Calculated properties

Fe4Si3Ge (space group R3), neutral Si on the Fe site (next to 6 Fe, 1 Ge and 6 Si), 32-atom supercell, referenced to the pure elements
functional: r²SCAN
remark: doubtful: the cells may be in different spin or electronic states, so their differences needn't come from the stated change
energy of formation: 0.90 eV

MnZnS2 (space group Cm), neutral Zn-on-Mn antisite, 32-atom cell, from the pure elements
functional: r²SCAN
remark: doubtful: it includes the strain energy of another functional's geometry
energy of formation: 0.35 eV

MoW2N3 (space group Amm2), neutral W vacancy (site 2 of 2), 30-atom supercell, referenced to the pure elements
functional: PBEsol
energy of formation: -2.05 eV

Hf3ZrNb4N8 (space group P-6m2), neutral Zr-on-Hf antisite, 32-atom cell, from the pure elements
functional: r2SCAN+SOC
remark: doubtful: it includes the strain energy of another functional's geometry
energy of formation: -0.11 eV

NiTaSi (space group F-43m), neutral Ta vacancy, 24-atom supercell, referenced to the pure elements
functional: PBEsol
energy of formation: -0.51 eV

HfCl4 (space group P-1), neutral Hf vacancy, chlorine-rich, 30 atoms/cell
functional: r²SCAN
remark: doubtful: it includes the strain energy of another functional's geometry
energy of formation: 1.10 eV

Hf3TiC4 (space group C2/m), neutral Hf vacancy (site 1 of 2), 32-atom cell, from the pure elements
functional: r²SCAN
remark: doubtful: it includes the strain energy of another functional's geometry
energy of formation: 9.62 eV

Li2ClBr (space group P3m1), neutral Li vacancy (next to 1 Br and 3 Cl), 36-atom cell, from the pure elements
functional: PBEsol
energy of formation: 4.77 eV